First-principles data

crystal & symmetry & functional & reflectivity at 450 nm [%] & reflectivity at 550 nm [%] & reflectivity at 633 nm [%] & reflectivity at 650 nm [%] \\
\hline
Ca2PtGa6 intermetallic & P-3m1, no. 164 & r2SCAN & 59 & 63 & 69 & 70 \\
PtZn8Ga2 intermetallic & C2/m, no. 12 & r2SCAN & 75 & 73 & 74 & 74 \\
V2Ni5Ru intermetallic & Pbam, no. 55 & r2SCAN & 68 & 68 & 70 & 70 \\
Y3CuAl5 intermetallic & P-62m, no. 189 & r2SCAN & 52 & 54 & 56 & 55 \\
calcium nickel iridium germanide CaNiIrGe2 & I-4m2, no. 119 & r2SCAN & 39 & 40 & 51 & 52 \\
Zr6CO2N3 & C2/m, no. 12 & r2SCAN & 64 & 75 & 80 & 80 \\
platinum gallium silicide Pt2GaSi & Pmmn, no. 59 & r2SCAN & 52 & 56 & 53 & 52 \\
PdGaSn intermetallic & F-43m, no. 216 & r2SCAN & 75 & 63 & 55 & 54 \\
ScHfCoRh intermetallic & F-43m, no. 216 & r2SCAN & 43 & 45 & 50 & 49 \\
neodymium scandium silicide Nd2ScSi2 & P4/mbm, no. 127 & r2SCAN & 46 & 46 & 47 & 47 \\
magnesium iridium indium silicide Mg4Ir2InSi & P-6m2, no. 187 & r2SCAN & 44 & 50 & 56 & 56 \\
V3GeN & Cmcm, no. 63 & r2SCAN & 51 & 57 & 62 & 62 \\